DFT results

With EAM (force field), we obtain for PtAu₄Ag₄ [I4/mmm] (remark: without LO-TO splitting) a highest optical phonon frequency at Γ of 169 cm^-1.

Calculations on an Al-for-Si substitution (site 4 of 5) in GeSi₅C₆ [Cm] (6.67% Al doping) with LDA yield an electronic density of states near the Fermi level (within about 0.4 eV) of 0.065 states/eV per atom.

With PET-OMat-S+D3(BJ) (machine-learned potential), we obtain for a Ca-for-Hg substitution in stannite Cu₂HgGeS₄ [I-42m] (substitution level 1/4) a substitutional energy of -3.46 eV.

Calculations on a Gd-for-Zr substitution in AlB2-type ZrB₂ (substitution level 1/8) with HSE06 yield a substitutional energy of 2.12 eV.

With PBEsol, we obtain for a neutral Co vacancy (site 5 of 5) in IrCo₁₄Ni [P4/mmm] (32-atom supercell, referenced to the pure elements) a formation energy E_f of 2.00 eV.

With r²SCAN+rVV10, we obtain for the (100) surface plane of Nb₂Co₂In [P4/mbm] (10.5 Å thin film) a WF of 4.22 eV.

With PBEsol+DMFT, we obtain for Ru₂CoAl₃ [P4/mmm] a maximum dynamically screened moment of a d shell in the paramagnetic state of 0.136 μ_B, a largest equal-time local magnetic moment of any d shell of 1.379 μ_B and a QP mass enhancement of 1.246.

With r²SCAN+SOC, we obtain for a neutral Te vacancy (site 2 of 7) in Cd2Zn5Te7 [R3m] (42-atom cell, from the pure elements) (remark: doubtful: it includes the strain energy of another functional's geometry) a formation energy E_f of 3.29 eV.

Calculations on the (100) surface plane of Pt₂CuAl [I4/mmm] (6.0 Å thin film) with r²SCAN yield a calculated VBM–CBM gap of 0.00 eV.

With r²SCAN, we obtain for a Mg-for-Zn substitution (site 6 of 6) in CuZn₃InS₅ [P1] (substitution level 1/12) a calculated largest energy gap near the Fermi level of 1.333 eV and a calculated E_LUMO − E_HOMO of 1.333 eV.

With HISS, we obtain for a Cd-for-Si substitution in CsCl-type RuSi [Pm-3m] (substitution level 1/16) an electronic density of states near the Fermi level (within about 0.4 eV) of 0.123 states/eV per atom.

Calculations on Li₆TaNbO₈ [Pm] with PBEsol yield an aggregate shear-wave velocity V_S of 2.330 km s⁻¹ and an elastic Debye temperature θ_D of 347.9 K.

Calculations on the (110) surface plane of PdNi₂Al₃ [P4/mmm] (6.2 Å thin film) with PBEsol yield a specific surface energy of 1.66 J/m^2.

Calculations on the (101) surface plane of Y₅Sc₄Rh₄ [I4/m] (11.8 Å thin film) with HSE06 yield a WF of 3.06 eV.

Calculations on a Nb-for-W substitution (next to 12 V and 2 W) in V₁₃W₃ [Amm2] (substitution level 1/6) with r²SCAN+SOC yield a substitutional energy of 0.42 eV.

Calculations on a slab model of the (10-10) surface of Y₃Pt₂AuZn₃ (≈13-Å-thick layer) with v2-sregTM yield a WF of 3.47 eV.